Simulation summary

cubic Rb2S(110)/orthorhombic CsPbBr3(010) junction by r2SCAN+rVV10 → work of separation 0.779 J/m², shortest distance across 2.54 Å, interface dipole -1.94 eV
orthorhombic Sr3P4(010)/tetragonal BaWO4(101) junction, fit 2 by r2SCAN+rVV10 → work of separation 0.985 J/m², shortest distance across 2.44 Å, interface dipole 0.734 eV
cubic SrN2O6(100)/tetragonal CaHI(001) junction by r2SCAN+rVV10 → work of separation 0.147 J/m², shortest distance across 3.35 Å, interface dipole 0.151 eV
orthorhombic Cd2GeAs4(100)/hexagonal MoTe2(0001) junction by r2SCAN+rVV10 → work of separation 0.415 J/m², shortest distance across 3.28 Å, interface dipole 0.319 eV
Pm-3m NbIr3(100) on Fm-3m CaF2(111), fit 3 by r2SCAN+rVV10 (remark: this method failed a lab check: work of separation) → work of separation 0.823 J/m²
R-3m Th3N4(0001) on I-42d CuInS2(101) by r2SCAN+rVV10 → work of separation 0.894 J/m², shortest distance across 2.15 Å, interface dipole -1.15 eV
B20 PdGa(100)/fcc Cu(100) junction by r2SCAN+rVV10 → work of separation 2.96 J/m², shortest distance across 2.41 Å, contact potential 0.104 eV
cubic Fe(110)/zinc-blende AlSb(110) junction by r2SCAN+rVV10 (remark: this method failed a lab check: work of separation) → work of separation 2.27 J/m²
cubic GaAs(110)/tetragonal ZnSiAs2(101) junction, fit 2 by r2SCAN+rVV10 → work of separation 0.788 J/m², shortest distance across 2.35 Å, interface dipole -0.324 eV
Pm-3m Ti3InN(111) on P63/mmc V2AlC(0001) by r2SCAN+rVV10 → work of separation 5.30 J/m², shortest distance across 2.77 Å, contact potential -0.353 eV
tetragonal TeO2(110)/orthorhombic Ag3AsS4(010) junction by r2SCAN+rVV10 → work of separation 0.430 J/m², shortest distance across 2.46 Å, interface dipole -0.507 eV
rhombohedral CuAlO2(01-12)/monoclinic Ga2O3(100) junction by r2SCAN+rVV10 → work of separation 1.63 J/m², shortest distance across 1.90 Å, interface dipole 0.539 eV
ε-Cu15Si4(110)/ZrSi2-type HfGe2(010) junction by r2SCAN+rVV10 → work of separation 2.90 J/m², shortest distance across 2.35 Å, contact potential 0.553 eV
orthorhombic SrGd2O4(001)/cubic GaAs(110) junction by r2SCAN+rVV10 → work of separation 0.758 J/m², shortest distance across 1.89 Å, interface dipole -1.58 eV
I41/amd Sn(110) on Fm-3m ScSb(100) by r2SCAN+rVV10 → work of separation 0.996 J/m², shortest distance across 3.02 Å, contact potential 0.277 eV
Pb(111) on Ti-ended Ti2SnC(0001) (211 MAX structure) by r2SCAN+rVV10 → work of separation 2.75 J/m², work of adhesion (at most twice the metal's surface energy) 0.931 J/m², contact angle 0 degrees, spacing 2.43 Å